crystal  symmetry  method  lowest Γ-point phonon frequency excluding acoustic modes (imaginary reported as negative) [cm-1]
Ta$_{4}$RhCu  Cmmm  MACE-MPA-0 (machine-learned potential)  -58.88